First-principles data

amorphous In-Ga-Zn oxide (In:Ga:Zn = 2:1:2), O atom (bonded to 3 In; 3.01 Å from the defect) at interstitial H (charge -1; as H on metal; nearest metals Zn at 1.6 Å, Ga at 1.8 Å, In at 2.8 Å, In at 3.1 Å and In at 3.3 Å)
functional: HSE06 on r²SCAN geometries
remark: such values missed their lab check; a learned potential made the glass; usually not the lowest form at this charge
oxygen-17 quadrupolar coupling C_Q: 4.45 MHz

adlayer of hfac on Al/Cu-terminated η2-CuAl(001) (axes b < c < a), 1.48 nm² cell, hfac: hexafluoroacetylacetonate
functional: rev-vdW-DF2
remark: at best metastable in rev-vdW-DF2
WF at 0.7 per nm²: 5.03 eV
mean Bader partial charge summed over each adsorbate, at 0.7 adsorbates per square nanometer: -2.42 e
WF at 2.0 per nm²: 5.33 eV
mean Bader partial charge summed over each adsorbate, at 2.0 adsorbates per square nanometer: -1.97 e

cubic diamond (C), oxygen-oxygen pair (O$_{C}$–O$_{C}$), charge -2, C2h symmetry, atom: one of the defect's two O, with 2 C as neighbours
functional: r2SCAN
highest single-atom vibrational wavenumber with all other atoms frozen: 970 cm⁻¹
ν̃_E (intermediate-stiffness axis, all other atoms fixed): 785 cm⁻¹
single-atom vibrational frequency in the softest direction with all other atoms frozen: 448 cm⁻¹

La$_{3}$Rh$_{4}$Ge$_{4}$ (#71), structure optimized with r2SCAN, axes chosen so that c > b > a
functional: HSE06
ballistic-limit conductance per cross-sectional area, current crossing the (111) plane: 0.351 ×10¹⁵ S/m²

zinc-blende BN, aluminum in an interstitial position, net charge +1 e
functional: PBEsol
remark: from a small supercell, whose images affect the defect strongly
d(Al–N) for the 3 closest N atoms: 1.75 angstrom
Al–N bond-stretching stiffness for each of the 3 N atoms closest to Al: 21.6 eV/Å²
interatomic distance r(Al–N) to the 4th closest N atom: 1.78 angstrom
Al–N stretching force constant for the 4th nearest N atom: 19.2 eV/Å²

Ru transport along the coincidence interface of Cu(111) with TaN(0001) of WC type, N-terminated, lattices matched 4:3 by surface cells, in-plane rotation 30°, TaN lattice strained to fit by -0.6% and -0.6%
functional: RPBE
remark: the same calculation in r2SCAN missed its lab check; an idealized interface
diffusion barrier of the Ru_CuV_Cu pair along [$\bar{1}$01]: 1.08 eV
diffusion barrier of the Ru_CuV_Cu pair along [1$\bar{2}$1]: 1.08 eV

OH-terminated m-ZrO$_{2}$($\bar{1}$11) (4.5 bridging OH nm⁻²), surface Zr atom (bonded to 6 O, and to P of the adsorbate; 1.6 Å below the adsorbate-free surface's top heavy atom) beside intact adsorbed PH3, 0.75 nm⁻² coverage
functional: PBEsol ΔSCF on r²SCAN+rVV10 geometries
remark: its lab check passed, but had no case like this; less sure for a transition metal in a compound
XPS chemical shift of Zr 3d5/2 from the substrate component: -0.25 eV

AlN (P63mc), cleavage through a sheet of Si on Al sites in the (10-10) plane, wurtzite structure, 1.62 Si per nm² or 1 per 4 primitive cells of the plane, neutral cell, cut between atomic planes 1.79 Å apart, with Al and N outermost on both sides
functional: r2SCAN
remark: not checked against measurements
W$_{sep}$(with Si) − W$_{sep}$(pure) per Si atom for rigid cleavage: -2.90 eV
peak tensile stress in unrelaxed cleavage: 41.1 GPa
relative change in maximum cleavage stress compared with the pristine crystal: -7.7 %

HfO$_{2}$ (#29), vacancy-aluminum pair (V$_{O}$–Al$_{Hf}$), +2 charge state, spin-1/2, at the O site with 4 Hf neighbors at an average distance of 2.18 Å, near-C1 symmetry
functional: DD-PBE0 on HSE06 geometries
remark: the electron may be partly the host's own
total spin-up minus spin-down population of the Al atoms: -0.01 electrons
total spin-up minus spin-down population of the Hf atoms: -0.02 electrons
total spin-up minus spin-down population of the O atoms: 1.03 electrons

gaseous AlMe2(SiH3), name: dimethyl(silyl)aluminium
functional: binary-encounter-Bethe (BEB) theory on Hartree-Fock orbitals with an ωB97M-V threshold
remark: this method missed its lab check
total electron ionization (EI) cross-section maximum: 13.8 Å²

uncovered (110) face of tungsten, surface W atom (bonded to H and 10 W, and to Se of the adsorbate; 0.1 Å above the adsorbate-free surface's top heavy atom) beside reacted H2Se (split into Se (on W) and 2 × H (on W)), 0.88 nm⁻² coverage
functional: r²SCAN on r²SCAN+rVV10 geometries
remark: other products may be lower
Bader effective charge of tungsten in the ground state: 0.25 e
Q$_{Bader}$ of W (final state, incl. core-hole charge): -0.32 e

O dangling bond with a single Hf back neighbor near the interface of an amorphous HfO$_{2}$ film on monolayer WSe$_{2}$, 1.2 Å into the amorphous HfO2 from interface 1, total charge 0, reaction: O-H → bare O + H on a nearby anion
functional: r²SCAN+rVV10 + transition-state theory with a kT/h prefactor
remark: one path at one site in one model; not checked against measurements
log₁₀ of the forward reaction rate (s⁻¹) including zero-point energy at 125 °C: -8.7
log₁₀ of the forward reaction rate (s⁻¹) including zero-point energy at 400 °C: 0.3
log10 k$_{r}$ (s⁻¹, ZPE-corrected, T = 125 °C): 6.7
log10 k$_{r}$ (s⁻¹, ZPE-corrected, T = 400 °C): 9.5